Computed values

Mo2CuRh (P4/mmm), on the lattice of Mo2IrRh by DFT (LDA) → electronic DOS in a window of about ±0.2 eV centered on the Fermi energy 1.029 states/eV per atom, average Fermi velocity 3.461 10⁵ m/s
HfV2Al4 (I4/mmm), on the lattice of HfV2Ga4 by rSCAN → electronic DOS in a window of about ±0.2 eV centered on the Fermi energy 0.424 states/eV per atom
Ta3NbW2 (P4/mmm) by optB88-vdW → electronic DOS in a window of about ±0.2 eV centered on the Fermi energy 0.987 states/eV per atom
MgSc4C2S (P-6m2) by DFT-HSE06 → electronic DOS in a window of about ±0.2 eV centered on the Fermi energy 0.343 states/eV per atom
Ni2LaP2 (I4/mmm, #139) by DFT-HSE06 → electronic DOS in a window of about ±0.2 eV centered on the Fermi energy 0.274 states/eV per atom
Al5PtNi4 (P4/mmm, #123) by DFT-r2SCAN → electronic DOS in a window of about ±0.2 eV centered on the Fermi energy 0.392 states/eV per atom
Ba2SrIn2 (P-3m1) by LDA (VWN) → electronic DOS in a window of about ±0.2 eV centered on the Fermi energy 0.794 states/eV per atom
AlNiCrTi (F-43m, #216) by DFT-PBEsol → electronic DOS in a window of about ±0.2 eV centered on the Fermi energy 1.470 states/eV per atom, average Fermi velocity 1.261 10⁵ m/s, spin polarization P close to the Fermi level -78.77 %, largest local magnetic moment (spin contribution) 1.026 μ_B